4H-SiC (P6₃mc, no. 186), O interstitial neighboring Be replacing Si, polytype 4H, defect charge -2, Si position with 4-fold C coordination at 1.89-1.90 Å
functional: r2SCAN
Bader charge on a single C atom at 1.9 Å from the defect centre: -2.72 e
Bader charge on a single C atom at 2.0 Å from the defect centre: -1.56 e
average Bader charge of 2 C atoms 2.2 Å from the defect center: -2.75 e
Bader charge on a single Si atom at 2.6 Å from the defect centre: 2.82 e
average Bader charge of 2 Si atoms 2.8 Å from the defect center: 2.72 e
average Bader charge of 2 Si atoms 3.0 Å from the defect center: 2.75 e

hydroxylated α-cristobalite SiO₂(101) (single silanols, 4.9 OH/nm²), C atom (in a molecule with no bond to the surface; bonded to 4 C) of intact adsorbed dicobalt hexacarbonyl tert-butylacetylene, coverage = 0.61/nm2
functional: r2SCAN on r2SCAN+rVV10 geometries
ground-state QTAIM charge of C: 0.14 e
C Bader charge (core-hole state, incl. hole charge): -0.99 e
change in adsorbate Bader electron population from the ground state to the core-hole state (overestimates electron transfer): 0.04

adsorbate-free Co (0001) facet, C atom (in C2H6N; bonded to 3 H and N; one of 2 alike) of the adsorbed product of the step Ti(NMe2)4 → Ti(NMe2)3* + NMe2*, coverage = 1.19/nm2
functional: r2SCAN on r2SCAN+rVV10 geometries
remark: the product may have lower forms
ground-state QTAIM charge of C: 0.36 e
C Bader charge (core-hole state, incl. hole charge): -0.74 e
change in adsorbate Bader electron population from the ground state to the core-hole state (overestimates electron transfer): 0.61
initial-state ΔBE(C 1s) range across like atoms (max − min): 0.30 eV

Ru(0001), with a full layer of H in fcc hollows, C atom (in a molecule with no bond to the surface; bonded to 3 H and Si; one of 3 alike) of intact adsorbed trimethyl(pyrrolidino)silane, coverage 0.99 per nm²
functional: r2SCAN on r2SCAN+rVV10 geometries
ground-state QTAIM charge of C: -0.70 e
initial-state ΔBE(C 1s) range across like atoms (max − min): 0.05 eV